DFT results

Hf$_{2}$PdH$_{2}$ (101) surface [I4/mmm], 12.2 Å thin film
functional: rMS-RPBEl
density of states within about 0.2 eV of the Fermi level: 0.589 states/eV per atom